Relaxed structures from a DFT study of the gas-phase protolysis W(NH2)3F3 + NH3 → W(NH2)4F2 + HF

They can include metastable forms and fragments. Learned potentials proposed many of the starting structures.

A free molecule (2 F, 8 H, 4 N and 1 W atoms, singlet), relaxed in ωB97X-D3(BJ):
15
pbc="F F F"
W 0.182 0.075 -0.043
F 1.368 -1.252 -0.815
F 0.342 1.956 0.405
N -0.884 -1.559 -0.184
H -0.439 -2.379 -0.57
H -1.854 -1.705 0.042
N 0.361 0.834 -1.827
H 0.312 1.828 -1.99
H 0.739 0.305 -2.598
N -1.531 0.568 0.762
H -1.648 1.523 1.068
H -2.33 -0.011 0.96
N 1.5 -0.071 1.382
H 2.196 -0.8 1.391
H 1.685 0.688 2.019

The reactants' complex (3 F, 9 H, 4 N and 1 W atoms, singlet), relaxed in ωB97X-D3(BJ):
17
pbc="F F F"
W 0.235 -0.105 -0.141
F 1.414 -1.602 0.086
F 1.261 0.586 1.371
F -1.18 -1.385 -0.545
N 0.29 -0.341 -2.088
H -0.283 -1.076 -2.476
H 1.042 -0.05 -2.691
N 1.204 1.454 -0.78
H 1.115 1.872 -1.693
H 1.766 1.98 -0.126
N -1.342 1.006 0.222
H -1.316 2.005 0.346
H -2.265 0.614 0.327
N -0.434 -1.125 1.833
H 0.36 -1.687 2.124
H -0.624 -0.425 2.541
H -1.241 -1.722 1.688
